Simulation summary

| compound | space group | case | theory | remark | result |
|---|---|---|---|---|---|
| V5BGe3 | P63/mcm | Ti substituting for V (8-fold site), 1 in 20 | hybrid DFT (HSE06) | - | energy of substitution -0.33 eV |
| BiYO<sub>3</sub> | C2/c | arsenic-on-bismuth substitution (AsBi), 1/8 substitution | DFT (LDA) | doubtful: it includes the strain energy of another functional's geometry | energy of substitution 0.19 eV |
| Ni<sub>2</sub>Co<sub>3</sub>Ru<sub>2</sub> | Cm | - | hybrid DFT (HSE06) | - | total magnetic moment per atom 1.52 μB per atom |
| TiCr<sub>2</sub>NiO<sub>6</sub> | R3 | zirconium-on-titanium substitution (ZrTi), 1/4 substitution | DFT (r2SCAN) | - | lattice parameter along the a axis 5.024 angstrom; unit-cell edge length c 13.69 angstrom; mean dopant-site bond length (CN = 6) 2.094 angstrom; change in average atomic volume 1.588 % |